Simulation summary

Task: estimate the PET-OMat-S (machine-learned potential) result for Hf2Pt2InSb in I-42d.
Answer: isotropic shear modulus μ (Hill approximation) 62.10 GPa, Young's modulus (Voigt–Reuss–Hill average) 160.5 GPa, C11 201.1 GPa, C12 94.47 GPa, C13 92.85 GPa and C33 196.7 GPa

Q: What does HSE06 give for the point defect Bi_Pt in Sr2TiPtO6 in I4/m (substitution level 1/4) (remark: doubtful)?
A: The net spin magnetisation per cell is 0.500 Bohr magnetons and the largest single-site spin moment (m_max) is 0.094 Bohr magnetons.

Q: What does r2SCAN give for a neutral Rh vacancy in RuRhCo in I4mm (27-atom cell) (remark: doubtful)?
A: The net spin magnetisation per cell is 21.24 Bohr magnetons.

Q: What does HSE06 give for the point defect Cd_Ga (site 3 of 3) in ScCu4Ga3O8 in P2/m (substitution level 1/6) (remark: doubtful: it includes the strain energy of another functional's geometry)?
A: The substitutional energy is 3.59 eV.